Simulation summary

Calculations on a C atom (in C12H15HfO; bonded to 3 H and C; one of 2 alike) of the adsorbed product of the step O-Hf(MeCp)2(OMe)* + H2O → O-Hf(MeCp)2(OH)* + MeOH (earlier: Hf(MeCp)2Me(OMe) binds at O-H and loses Me as CH4) on hydroxylated (-111) face of monoclinic-phase HfO2 bearing 2.3 terminal and 2.3 bridging OH groups per square nanometer (adsorbed at an areal density of 0.76/nm²) with PBEsol ΔSCF on r2SCAN+rVV10 geometries (remark: not checked against measurements; the product may have lower forms) yield a core-level C 1s binding-energy shift (relative to C bonded to 3 H and C in gaseous Hf(MeCp)2Me(OMe)) of -0.23 eV.
Calculations on a C atom (in C9H24N3Zr; bonded to 3 H and N; 3.3 Å above the adsorbate-free surface's top heavy atom) of the adsorbed product of the step O-H* + Zr(NEtMe)4 → O-Zr(NEtMe)3* + HNEtMe on α-cristobalite SiO2(101) with 4.9 single silanols per nm² (coverage 0.61 per nm²) with r2SCAN ΔSCF on r2SCAN+rVV10 geometries (remark: not checked against measurements; the product may have lower forms) yield a C 1s core-level binding-energy shift relative to C bonded to 3 H and N in gaseous Zr(NEtMe)4, averaged over 4 such atoms of 0.29 eV, an initial-state part of the C 1s shift (relative to C bonded to 3 H and N in gaseous Zr(NEtMe)4, a mean over 4 such atoms) of 0.69 eV and a final-state (screening) part of the C 1s shift (relative to C bonded to 3 H and N in gaseous Zr(NEtMe)4, a mean over 4 such atoms) of -0.40 eV.